{"formula": "gaseous V(SiH3)Cl3⁺", "case": "triplet, rearranged, cation of: trichloro(silyl)vanadium", "xc": "PBE0-D3(BJ)//ωB97X-D3(BJ)", "remark": "the singlet is spin-contaminated, so the true gap is probably about twice this", "electronic energy of the singlet relative to the triplet [eV]": 0.35}
{"formula": "gaseous Nb(NtBu)H2⁻", "case": "triplet, anion of: (tert-butylimido)dihydridoniobium", "xc": "ωB97M-V//ωB97X-D3(BJ)", "remark": "the singlet is spin-contaminated, so the true gap is probably about twice this", "electronic energy of the singlet relative to the triplet [eV]": 0.22}
{"formula": "gaseous V(OMe)2⁺", "case": "triplet, cation of: dimethoxovanadium", "xc": "r²SCAN-D4//ωB97X-D3(BJ)", "remark": "the singlet is spin-contaminated, so the true gap is probably about twice this", "electronic energy of the singlet relative to the triplet [eV]": 0.15}
{"formula": "gaseous RhCp(PH3)", "case": "name: (cyclopentadienyl)(phosphine)rhodium", "xc": "B2GP-PLYP-D3(BJ)//ωB97X-D3(BJ)", "remark": "the singlet is spin-contaminated, so the true gap may differ much; a ground state's spin is unsure", "electronic energy of the singlet relative to the triplet [eV]": 0.07}
{"formula": "gaseous PdCl2", "case": "name: palladium dichloride", "xc": "ωB97M-V//ωB97X-D3(BJ)", "remark": "the singlet is spin-contaminated, so the true gap is probably about twice this", "electronic energy of the singlet relative to the triplet [eV]": 0.19}
{"formula": "gaseous RhHCl⁻", "case": "triplet, anion of: chlorohydridorhodium", "xc": "r²SCAN-D4//ωB97X-D3(BJ)", "remark": "the singlet is spin-contaminated, so the true gap is probably about twice this", "electronic energy of the singlet relative to the triplet [eV]": 0.36}
{"formula": "gaseous TiCl(OEt)", "case": "name: chloro(ethoxo)titanium", "xc": "PBE0-D3(BJ)//ωB97X-D3(BJ)", "remark": "the singlet is spin-contaminated, so the true gap is probably about twice this", "electronic energy of the singlet relative to the triplet [eV]": 0.42}
{"formula": "gaseous IrHF2", "case": "name: difluorohydridoiridium", "xc": "PBE0-D3(BJ)//ωB97X-D3(BJ)", "remark": "the singlet is spin-contaminated, so the true gap is probably about twice this", "electronic energy of the singlet relative to the triplet [eV]": 0.30}
{"formula": "gaseous WO(OH)⁺", "case": "triplet, cation of: hydroxooxotungsten", "xc": "B2GP-PLYP-D3(BJ)//ωB97X-D3(BJ)", "remark": "the singlet is spin-contaminated, so the true gap is probably about twice this", "electronic energy of the singlet relative to the triplet [eV]": 0.20}
{"formula": "gaseous NbF2Cl2⁻", "case": "triplet, anion of: dichlorodifluoroniobium", "xc": "r²SCAN-D4//ωB97X-D3(BJ)", "remark": "the singlet is spin-contaminated, so the true gap may differ much; a ground state's spin is unsure", "electronic energy of the singlet relative to the triplet [eV]": -0.01}
{"formula": "gaseous TaMe4⁻", "case": "triplet, anion of: tetramethyltantalum", "xc": "r²SCAN-D4//ωB97X-D3(BJ)", "remark": "the singlet is spin-contaminated, so the true gap is probably about twice this", "electronic energy of the singlet relative to the triplet [eV]": 0.25}
{"formula": "gaseous ZrI3⁻", "case": "triplet, anion of: zirconium triiodide", "xc": "ωB97M-V//ωB97X-D3(BJ)", "remark": "the singlet is spin-contaminated, so the true gap may differ much; a ground state's spin is unsure", "electronic energy of the singlet relative to the triplet [eV]": 0.14}
{"formula": "gaseous Ni(dmamp)⁻", "case": "triplet, anion of: (1-dimethylamino-2-methyl-2-propoxo)nickel", "xc": "r²SCAN-D4//ωB97X-D3(BJ)", "remark": "the singlet is spin-contaminated, so the true gap is probably about twice this; a ground state's spin is unsure", "electronic energy of the singlet relative to the triplet [eV]": 0.30}
{"formula": "gaseous CN⁺", "case": "triplet, cation of: cyano radical", "xc": "ωB97M-V//ωB97X-D3(BJ)", "remark": "the singlet is spin-contaminated, so the true gap is probably about twice this", "electronic energy of the singlet relative to the triplet [eV]": 0.38}
{"formula": "gaseous HfCp2H⁻", "case": "triplet, anion of: bis(cyclopentadienyl)hydridohafnium", "xc": "r²SCAN-D4//ωB97X-D3(BJ)", "remark": "a ground state's spin is unsure; more diffuse functions might bind the anion more", "electronic energy of the singlet relative to the triplet [eV]": 0.14}
{"formula": "gaseous Ir(PH3)⁻", "case": "triplet, anion of: (phosphine)iridium", "xc": "r²SCAN-D4//ωB97X-D3(BJ)", "remark": "the singlet is spin-contaminated, so the true gap is probably about twice this; a ground state's spin is unsure", "electronic energy of the singlet relative to the triplet [eV]": 0.07}
{"formula": "gaseous ReS2⁻", "case": "triplet, anion of: rhenium disulfide", "xc": "B2GP-PLYP-D3(BJ)//ωB97X-D3(BJ)", "remark": "the singlet is spin-contaminated, so the true gap is probably about twice this", "electronic energy of the singlet relative to the triplet [eV]": 0.28}
{"formula": "gaseous Co(acac)2⁻", "case": "triplet, anion of: bis(acetylacetonato)cobalt", "xc": "PBE0-D3(BJ)//ωB97X-D3(BJ)", "remark": "the singlet is spin-contaminated, so the true gap may differ much; a ground state's spin is unsure", "electronic energy of the singlet relative to the triplet [eV]": 0.22}
{"formula": "gaseous RuO3F⁻", "case": "triplet, anion of: fluorotrioxoruthenium", "xc": "r²SCAN-D4//ωB97X-D3(BJ)", "remark": "the singlet is spin-contaminated, so the true gap is probably about twice this", "electronic energy of the singlet relative to the triplet [eV]": 0.26}
{"formula": "gaseous RhI4⁺", "case": "triplet, rearranged, cation of: rhodium tetraiodide", "xc": "r²SCAN-D4//ωB97X-D3(BJ)", "remark": "the singlet is spin-contaminated, so the true gap is probably about twice this; a ground state's spin is unsure", "electronic energy of the singlet relative to the triplet [eV]": 0.06}
{"formula": "gaseous RuCl3⁺", "case": "triplet, cation of: ruthenium trichloride", "xc": "B2GP-PLYP-D3(BJ)//ωB97X-D3(BJ)", "remark": "the singlet is spin-contaminated, so the true gap is probably about twice this", "electronic energy of the singlet relative to the triplet [eV]": 0.40}
{"formula": "gaseous Nb(O)Me2⁻", "case": "triplet, anion of: dimethyloxoniobium", "xc": "ωB97M-V//ωB97X-D3(BJ)", "remark": "a ground state's spin is unsure", "electronic energy of the singlet relative to the triplet [eV]": 0.03}
{"formula": "gaseous NbBr4⁻", "case": "triplet, anion of: niobium tetrabromide", "xc": "PBE0-D3(BJ)//ωB97X-D3(BJ)", "remark": "the singlet is spin-contaminated, so the true gap is probably about twice this", "electronic energy of the singlet relative to the triplet [eV]": 0.37}
{"formula": "gaseous MoOBr⁺", "case": "triplet, cation of: bromooxomolybdenum", "xc": "B2GP-PLYP-D3(BJ)//ωB97X-D3(BJ)", "remark": "the singlet is spin-contaminated, so the true gap is probably about twice this", "electronic energy of the singlet relative to the triplet [eV]": 0.26}